Computed values

crystal & space group & functional & result & experiment \\
\hline
potassium hexacyanoplatinate(IV) (K2Pt(CN)6) & P-31m & r2SCAN shifted to the HSE06 gap & ordinary index no at 589 nm (E ⊥ c) 1.58; refractive index along the c axis at 589 nm 1.59 & K2Pt(CN)6 (phase not stated): refractive index = 1.505 (single crystal, middle principal value), refractive index = 1.491 (single crystal, least principal value) \\
Gd(BF4)3 & P63/m & r2SCAN shifted to the HSE06 gap & ordinary index no at 589 nm (E ⊥ c) 1.36; refractive index along the c axis at 589 nm 1.37 & - \\
RaSi6ON8 & Imm2 & r2SCAN shifted to the HSE06 gap & a-axis refractive index at 589 nm 1.98; refractive index nb at 589 nm 1.99; refractive index along the c axis at 589 nm 1.99 & - \\
K4Mn2O7 & C2/m & r2SCAN+U shifted to the HSE06 gap & RI at 589 nm (38° from the c axis) 1.77; refractive index nb at 589 nm 1.90; refractive index at 589 nm for light polarized at 25° to a 1.94 & - \\
Cs2MgZn2Se4 & C2/m & r2SCAN+rVV10 shifted to the HSE06 gap & RI at 589 nm (6° from the c axis) 2.33; refractive index nb at 589 nm 2.37; n(589 nm) nearly ⊥ bc 2.41 & - \\
CaBi(BO3)2 & R-3 & r2SCAN shifted to the HSE06 gap & ordinary index no at 589 nm (E ⊥ c) 2.71; refractive index along the c axis at 589 nm 2.13 & - \\
Y2(CO3)2(C2O4)·2H2O & Cmcm & r2SCAN+rVV10 shifted to the HSE06 gap & a-axis refractive index at 589 nm 1.60; refractive index nb at 589 nm 1.58; refractive index along the c axis at 589 nm 1.55 & - \\
Cu3Zn3(AsO4)4 & P2_1/c & r2SCAN shifted to the HSE06 gap & n(589 nm) nearly ⊥ bc 1.80; refractive index nb at 589 nm 1.87; RI at 589 nm (9° from the c axis) 1.92 & - \\
NaBeZnAs2 & C2/m & r2SCAN shifted to the HSE06 gap & refractive index nb at 589 nm 3.24; refractive index at 589 nm for light polarized at 57° to a 3.86; RI at 589 nm (32° from the c axis) 4.40 & - \\
Cs2MoI2Cl4 & I4/mmm & r2SCAN+U+rVV10 shifted to the HSE06 gap & ordinary index no at 589 nm (E ⊥ c) 2.05; refractive index along the c axis at 589 nm 2.20 & - \\
Ag2TeCl6 & R-3 & r2SCAN shifted to the HSE06 gap + spin-orbit coupling & ordinary index no at 589 nm (E ⊥ c) 2.39; refractive index along the c axis at 589 nm 2.27 & - \\
Tl2CePuS4 & P2/m & r2SCAN+rVV10 shifted to the HSE06 gap & refractive index (589 nm, nearly ⊥ ab plane) 2.43; principal refractive index at 589 nm (42° from b) 2.48; refractive index at 589 nm for light polarized at 42° to a 2.51 & - \\
C11H16N3O8P & P-1 & r2SCAN+rVV10 shifted to the HSE06 gap & RI at 589 nm (43° from the c axis) 1.59; refractive index at 589 nm for light polarized at 49° to a 2.00; principal refractive index at 589 nm (42° from b) 2.15 & - \\
Li3Ni2OsO6 & C2/m & r2SCAN+U shifted to the HSE06 gap & index of refraction at 589 nm for light polarized perpendicular to the ab-plane 2.14; refractive index nb at 589 nm 2.31; a-axis refractive index at 589 nm 2.34 & - \\
LaAl3H12 & R-3m & r2SCAN shifted to the HSE06 gap & ordinary index no at 589 nm (E ⊥ c) 1.86; refractive index along the c axis at 589 nm 1.88 & - \\
Cs2NiAuBr6 & I4/mmm & r2SCAN+U+rVV10 shifted to the HSE06 gap & ordinary index no at 589 nm (E ⊥ c) 3.77; refractive index along the c axis at 589 nm 2.58 & - \\
Ra2YUO6 & I4/m & r2SCAN+U shifted to the HSE06 gap & ordinary index no at 589 nm (E ⊥ c) 2.02; refractive index along the c axis at 589 nm 2.03 & - \\
TlTaO4 & P2/c & r2SCAN shifted to the HSE06 gap & refractive index nb at 589 nm 2.25; RI at 589 nm (8° from the c axis) 2.29; n(589 nm) nearly ⊥ bc 2.38 & - \\
CuMg5Cl12 & C2/m & r2SCAN+rVV10 shifted to the HSE06 gap & RI at 589 nm (46° from the c axis) 1.68; refractive index at 589 nm for light polarized at 36° to a 1.74; refractive index nb at 589 nm 1.77 & - \\
tin diselenide (SnSe2) & Ibam & r2SCAN+rVV10 shifted to the HSE06 gap & a-axis refractive index at 589 nm 2.66; refractive index nb at 589 nm 2.58; refractive index along the c axis at 589 nm 2.87 & SnSe2 (P-3m1): refractive index = 3.26 (in the basal plane), refractive index = 2.88 (along c) \\
K4Sr2TiP4 & Cc & r2SCAN+rVV10 shifted to the HSE06 gap & refractive index at 589 nm for light polarized at 3° to a 2.87; refractive index (589 nm, nearly ⊥ ab plane) 2.89; refractive index nb at 589 nm 2.92 & - \\
K2ZnGeBr6 & R3 & r2SCAN+rVV10 shifted to the HSE06 gap & ordinary index no at 589 nm (E ⊥ c) 1.95; refractive index along the c axis at 589 nm 1.87 & - \\
ZnMn2GeO6 & R3 & r2SCAN+U shifted to the HSE06 gap & ordinary index no at 589 nm (E ⊥ c) 3.56; refractive index along the c axis at 589 nm 3.24 & - \\
Cs3VO3Se & P2_1/m & r2SCAN+rVV10 shifted to the HSE06 gap & refractive index nb at 589 nm 1.93; RI at 589 nm (50° from the c axis) 1.93; refractive index at 589 nm for light polarized at 40° to a 2.04 & - \\
C24H37AuCl4O10 & P-1 & r2SCAN+rVV10 shifted to the HSE06 gap & RI at 589 nm (29° from the c axis) 1.69; refractive index at 589 nm for light polarized at 41° to a 1.86; principal refractive index at 589 nm (18° from b) 1.89 & - \\
Ba5SnBi2 & Pnma & r2SCAN shifted to the HSE06 gap + spin-orbit coupling & a-axis refractive index at 589 nm 3.28; refractive index nb at 589 nm 2.84; refractive index along the c axis at 589 nm 3.16 & - \\
Na3Fe2S4 & Pnma & r2SCAN shifted to the HSE06 gap & a-axis refractive index at 589 nm 2.25; refractive index nb at 589 nm 2.66; refractive index along the c axis at 589 nm 2.23 & - \\
RbGdCl4 & P-1 & r2SCAN+rVV10 shifted to the HSE06 gap & principal refractive index at 589 nm (28° from b) 1.70; refractive index at 589 nm for light polarized at 38° to a 1.72; refractive index (589 nm, nearly ⊥ ab plane) 1.74 & - \\
SrMnS2 & P21/c & r2SCAN shifted to the HSE06 gap & refractive index nb at 589 nm 2.35; RI at 589 nm (29° from the c axis) 2.40; refractive index at 589 nm for light polarized at 13° to a 2.41 & - \\
Na4Sm3TmS8 & R-3m & r2SCAN shifted to the HSE06 gap & ordinary index no at 589 nm (E ⊥ c) 2.39; refractive index along the c axis at 589 nm 2.24 & - \\
MgZnSe2 & R3m & r2SCAN+rVV10 shifted to the HSE06 gap & ordinary index no at 589 nm (E ⊥ c) 2.41; refractive index along the c axis at 589 nm 2.37 & - \\
Rb3ScSi2O7 & P6_3/mmc & r2SCAN shifted to the HSE06 gap & ordinary index no at 589 nm (E ⊥ c) 1.71; refractive index along the c axis at 589 nm 1.70 & - \\